When trigonal Mn$_{4}$NbW (P$\bar{3}$m1) (+3% equibiaxial strain in (0001)) is calculated with r2SCAN+SOC (remark: doubtful: the average over energy may be far from the value at the Fermi level itself, and can even change the other way), the DOS near E$_{F}$ (about ±0.4 eV) is 1.351 states/eV per atom.

We ran BEEF-vdW on tetragonal ordered Hf$_{0.5}$Ti$_{0.5}$NiCuIn (I$\bar{4}$) and found that its DOS near E$_{F}$ (about ±0.4 eV) is 0.594 states/eV per atom.

When orthorhombic niobium monoselenide (NbSe) (Cmcm) (in the VSe lattice) is calculated with r²SCAN, the DOS near E$_{F}$ (about ±0.4 eV) is 1.012 states/eV per atom.

We ran PBEsol on Ga5N3Se3 (Pmm2) and found that its DOS near E$_{F}$ (about ±0.4 eV) is 0.070 states/eV per atom.

When TaNbRu4 (P-3m1) (on the lattice of TaNbCo4) is calculated with r²SCAN, the DOS near E$_{F}$ (about ±0.4 eV) is 0.767 states/eV per atom.

We ran PBEsol on rhombohedral ordered CuS$_{0.5}$Te$_{0.5}$ (R3m) (at 1.5 gigapascals) and found that its DOS near E$_{F}$ (about ±0.4 eV) is 0.670 states/eV per atom.

When tetragonal Au$_{3}$CoNi$_{12}$ (P4/mmm) is calculated with LDA, the DOS near E$_{F}$ (about ±0.4 eV) is 1.587 states/eV per atom, the spin polarization near the Fermi level is -53.00 % and the highest spin magnetic moment among all atomic sites is 1.734 Bohr magnetons.

We ran r²SCAN on tetragonal InPt$_{2}$Zr (P4$_{2}$/mmc) and found that its DOS near E$_{F}$ (about ±0.4 eV) is 0.579 states/eV per atom and its energy per atom referenced to the Fm$\bar{3}$m atomic arrangement is 115.0 meV/atom.

We ran OFR2 on hexagonal BiIn$_{2}$Ni$_{3}$ (P6/mmm) (ordered, space group P6/mmm, 33% unlike pairs) (remark: doubtful: a label or description may not fit the structure that was computed) and found that its DOS near E$_{F}$ (about ±0.4 eV) is 0.506 states/eV per atom.

We ran PBEsol on orthorhombic CuNiO$_{2}$ (Pmmm) and found that its DOS near E$_{F}$ (about ±0.4 eV) is 0.555 states/eV per atom.

When orthorhombic CoK$_{2}$Te$_{2}$ (Ibam) (non-spin-polarized) is calculated with r²SCAN (remark: doubtful: the average over energy may be far from the value at the Fermi level itself, and can even change the other way), the DOS near E$_{F}$ (about ±0.4 eV) is 0.803 states/eV per atom.

We ran OFR2 on monoclinic Li$_{3}$MgRu$_{4}$Zn$_{4}$ (Cm) and found that its DOS near E$_{F}$ (about ±0.4 eV) is 0.502 states/eV per atom.

When hexagonal AuCu$_{2}$Sn$_{3}$ (P6$_{3}$/mmc) is calculated with MS2, the DOS near E$_{F}$ (about ±0.4 eV) is 0.327 states/eV per atom.

When tetragonal ordered TiTaTe$_{0.25}$Se$_{0.75}$ (I4mm) (in the Hf$_{4}$Ta$_{4}$TeSe$_{3}$ lattice) is calculated with r2SCAN+rVV10+SOC, the DOS near E$_{F}$ (about ±0.4 eV) is 0.678 states/eV per atom.

When orthorhombic Al$_{2}$Fe$_{6}$Pb$_{3}$Sn (Imm2) (at 9 gigapascals) is calculated with HSEsol, the DOS near E$_{F}$ (about ±0.4 eV) is 0.329 states/eV per atom, the spin polarization near the Fermi level is -7.36 % and the highest spin magnetic moment among all atomic sites is 2.735 Bohr magnetons.

When PdAu2In6 (C2/c) is calculated with PBEsol, the DOS near E$_{F}$ (about ±0.4 eV) is 0.343 states/eV per atom and the energy per atom referenced to the Immm atomic arrangement is -0.154 meV/atom.

When trigonal C$_{8}$Nb$_{3}$Si$_{5}$ (P3m1) (at 8 gigapascals) is calculated with LAK, the DOS near E$_{F}$ (about ±0.4 eV) is 0.311 states/eV per atom.

We ran PBEsol+SOC on monoclinic O$_{4}$RuTa (P2/c) and found that its DOS near E$_{F}$ (about ±0.4 eV) is 0.466 states/eV per atom, its highest spin magnetic moment among all atomic sites is 0.790 Bohr magnetons and its maximum absolute local orbital moment is 0.072 Bohr magnetons.

When monoclinic C$_{5}$NbZr$_{5}$ (C2/m) (+1.5% strain applied along the [001] axis) is calculated with r2SCAN+D3(BJ)-ATM, the DOS near E$_{F}$ (about ±0.4 eV) is 0.313 states/eV per atom, the energy relative to the unstrained structure is 3.415 meV/atom and the uniaxial stress σ (positive in tension) is 5.261 GPa.

We ran PBEsol on monoclinic Se$_{3}$TeVW (C2/m) and found that its DOS near E$_{F}$ (about ±0.4 eV) is 0.493 states/eV per atom.

We ran PBEsol on tetragonal Al$_{2}$Ti (I4$_{1}$/amd) (-1.6% equibiaxial strain in (100)) and found that its DOS near E$_{F}$ (about ±0.4 eV) is 0.446 states/eV per atom, its energy relative to the unstrained structure is 6.211 meV/atom and its direction-averaged in-plane stress σ$_{ip}$ (positive for tension) is -3.981 GPa.

We ran rev-vdW-DF2 on Re3Pt12Cu (P4/mmm) and found that its DOS near E$_{F}$ (about ±0.4 eV) is 1.163 states/eV per atom.

We ran PBEsol on monoclinic ordered Hf$_{0.75}$Zr$_{0.25}$PdGe (Cm) (-1% strain applied along the [100] axis) and found that its DOS near E$_{F}$ (about ±0.4 eV) is 0.274 states/eV per atom, its energy relative to the unstrained structure is 0.938 meV/atom and its uniaxial stress σ (positive in tension) is -1.721 GPa.

When monoclinic Mo$_{2}$NbSe$_{8}$V (P2/m) is calculated with LDA+U, the DOS near E$_{F}$ (about ±0.4 eV) is 0.735 states/eV per atom.